Computed values

Calculations on Mg6S3Te2Se in No. 157 ((0001)-plane biaxial strain: +1%) with PET-OMAD-S (machine-learned potential) yield a mean atomic volume of 27 Å^3/atom.